Q: What does transition-state theory on r2SCAN+rVV10 give for SnCl4 adsorbed on dehydrated a-SiO2 (1.4 free OH nm⁻², strained and exposed Si) (lateral cell area: 1.45 nm²) (remark: not checked against measurements; one patch of a glass that a learned potential made; the slab has a lower form)?
A: The Arrhenius desorption activation energy of the intact molecule at 250 °C is 0.78 eV, the log10 of the pre-exponential factor for molecular desorption in s⁻¹ at 250 °C is 16.9, the log10 of the first-order rate constant for molecular desorption in s⁻¹ at 150 °C is 7.6, the log10 of the first-order rate constant for molecular desorption in s⁻¹ at 250 °C is 9.4, the log10 of the first-order rate constant for molecular desorption in s⁻¹ at 350 °C is 10.6 and the log10 of the first-order rate constant for molecular desorption in s⁻¹ at 450 °C is 11.4.

Task: estimate the HSE06 result for Mg2Pb (space group Pnma) (r2SCAN structure, axes b < a < c).
Answer: ballistic conductance per unit area across the (111) plane 0.283 ×10¹⁵ S/m²

Task: estimate the r2SCAN with half a core hole result for an O atom (neighbours Ga at 1.87 Å (which has 4 O), Ga at 1.90 Å (4 O), Ga at 1.92 Å (4 O); 2.81 Å from the defect) at an O vacancy (charge 0; the missing O was bonded to 3 Ga; nearest metals Ga at 1.5 Å, Ga at 1.6 Å, Ga at 2.2 Å, Ga at 3.4 Å and Ga at 3.5 Å) in amorphous Ga2O3 (remark: such values missed their lab check; a learned potential made the glass).
Answer: chemical shift of the O K absorption edge onset vs. the same atom with the defect absent 0.05 eV and O K-edge NEXAFS centroid shift referenced to the same atom without the defect -0.11 eV

Task: estimate the r²SCAN result for an O atom (bonded to 3 In and 1 Zn; 3.70 Å from the defect) at interstitial H (charge +1; as a hydroxyl; nearest metals In at 2.3 Å, In at 2.5 Å, In at 2.6 Å, Ga at 2.6 Å and In at 3.2 Å) in amorphous In-Ga-Zn-O (In:Ga:Zn = 5:1:3) (remark: not checked against measurements; a learned potential made the glass; without the cell's charged background, about 0.2 eV higher per unit of positive charge; with the core hole its sign may differ).
Answer: O 1s XPS binding energy shift (initial-state approximation) referenced to the mean of all O sites in the defect-free film 0.21 eV and O 1s binding energy shift in the initial-state approximation, relative to the same atom without the defect 0.23 eV

Task: estimate the ωB97X-D3(BJ) result for gaseous Sn(NMe2)2 (name: bis(dimethylamido)tin).
Answer: Hirshfeld charge of the tin atom 0.35 e and Hirshfeld fragment charge of each dimethylamide ligand -0.17 e

Task: estimate the optB88-vdW//rev-vdW-DF2 result for the reaction AlH2(acac)* → AlH(acac)* + H* on Al/Co-terminated CoAl(110) (acac: acetylacetonate) (remark: the same calculation in rev-vdW-DF2 missed its lab check).
Answer: forward barrier Ea,fwd, referenced to the adsorbed reactant 0.03 eV and transition-state energy relative to the gas-phase reactant -3.34 eV

Task: estimate the ωB97M-V//PBE0-D3(BJ) result for the gas-phase reaction Fe(dmap)3 + H2O → Fe(OH)(dmap)2 + Hdmap (dmap: 1-dimethylamino-2-propoxo) (remark: not checked against measurements; the saddle lies below the separated products; the reactants first form a complex; the barrier from the reactants' complex may be much higher).
Answer: one-step enthalpic barrier at 298 K, measured from the isolated reactants -4.3 kJ/mol, single-step Gibbs energy of the transition state relative to separated reactants at 298 K and 1 bar 48 kJ/mol, single-step Gibbs energy of the transition state relative to separated reactants at 500 K and 1 bar 83 kJ/mol and single-step Gibbs energy of the transition state relative to separated reactants at 700 K and 1 bar 118 kJ/mol

Task: estimate the r²SCAN result for Cl at an asymmetric GB (Σ75, misorientation angle 52.2°, planes (3 -4 0)/(2 -11 10)) in W (bcc) (lowest-lying configuration found, 2.66 solute atoms nm⁻²) (remark: not checked against measurements; the solute changed the boundary's structure).
Answer: Ē_seg per solute atom from the most stable bulk W site, negative if bound -3.95 eV